DFT results

1. Ni2AgSn4 intermetallic [R-3m]: HISS density of states within about 0.4 eV of the Fermi level 0.260 states/eV per atom
2. Ti2CrCo intermetallic [Fm-3m], (110) surface, 4.2 Å film: r2SCAN (remark: doubtful) work function 4.32 eV
3. ordered Bi2S2.5Se0.5 [C2/m], (010) surface, 6.1 Å film: MS1 ionization potential 5.37 eV
4. MgAg3Ga3 [R-3], neutral Ag vacancy, 28-atom cell: LDA density of states within about 0.4 eV of the Fermi level 0.266 states/eV per atom
5. MnNi5 intermetallic [Cmmm]: MACE-MPA-0 (machine-learned potential) bulk modulus 184 GPa
6. TiNb14Al intermetallic [P4/mmm], neutral Ti_Nb center (site 2 of 5), 32-atom cell: rev-vdW-DF2 density of states within about 0.4 eV of the Fermi level 1.230 states/eV per atom
7. Ti3Ta4SiC4 [P3m1], neutral Si_C center (site 2 of 4), 48-atom cell, from the pure elements: optPBE-vdW (remark: doubtful: it includes the strain energy of another functional's geometry) defect formation energy 4.26 eV
8. MgCoCrS4 [Imma], Bi substituting for S (next to 2 Co, 1 Cr and 1 Mg), 1 in 16: HSE06 calculated widest gap near the Fermi level 0.791 eV, calculated gap between filled and empty levels 0.791 eV, net spin moment of the cell 13 μB, largest spin moment on one atom 3.135 μB
9. indium selenide (In2Se5) [I4/m]: HSE06 calculated smallest direct gap 2.180 eV, hole mass (harmonic mean over directions) 0.673 m_e
10. FePd5Au2 intermetallic [I4/mmm]: PBEsol+DMFT (remark: doubtful: differences from other cells or methods may come from unequal k-meshes, smearings or other settings) largest lasting moment of a d shell in the paramagnet 3.254 μB, largest instantaneous moment of a d shell 3.336 μB
11. lanthanum palladium phosphide (La2Pd4P3) [I-4m2], (100) surface, 6.2 Å film: MACE-MPA-0 (machine-learned potential) surface energy 1.23 J/m²
12. Mg2Cd2Se3Te [Cm], neutral Se vacancy (next to 3 Cd and 1 Mg), 32-atom cell, from the pure elements: PBEsol defect formation energy 2.91 eV
13. scandium cobalt platinum silicide (Sc2CoPt3Si4) [P-4m2], Ga_Si center (site 3 of 3), 1 in 16: HSE06 density of states within about 0.4 eV of the Fermi level 0.328 states/eV per atom
14. magnesium gold indium germanide (Mg3Au2InGe3) [Cm]: HSE06 volume 20.4 Å³ per atom
15. iron cobalt germanide (Fe2Co3Ge) [P-3m1], (10-10) surface, 3.4 Å film: PBEsol surface energy 2.69 J/m²
16. WMo2ReSe8 [Pm]: r²SCAN+D3(BJ) energy of formation -0.56 eV per atom
17. rubidium tin trichloride (RbSnCl3) [Amm2], (010) surface, 7.6 Å film: PBEsol+D3 (remark: doubtful: the cells may differ in a second way, such as a distortion that only some of them made, so their differences needn't come from the stated change) ionization potential 5.70 eV
18. titanium monosilicide (TiSi) [Cmmm], Nb_Ti center, 1 in 16: r2SCAN substitution energy 0.36 eV
19. Pt4AgCu5 intermetallic [P4/mmm], (101) surface, 8.1 Å film: PBEsol work function 4.98 eV
20. hafnium zirconium molybdenum carbide (HfZr2MoC4) [R3m], (11-20) surface, 8.1 Å film: r²SCAN+SOC density of states within about 0.2 eV of the Fermi level 0.285 states/eV per atom
21. Co2AgCu [R3m], (11-20) surface, 6.5 Å film: r2SCAN surface energy 1.51 J/m²
22. ordered Hf0.25Zr0.5Ti0.25Si2 [Amm2], Nb_Zr center, 1 in 8: rev-vdW-DF2 density of states within about 0.4 eV of the Fermi level 0.307 states/eV per atom
23. ThSiSe [I4/mmm], In substituting for Si, 1 in 10: r2SCAN (remark: doubtful) density of states within about 0.4 eV of the Fermi level 0.256 states/eV per atom
24. lanthanum gallium oxide (La3GaO) [C2/m]: MACE-MPA-0 (machine-learned potential) lowest optical phonon at the zone centre (negative if imaginary) 31.82 cm⁻¹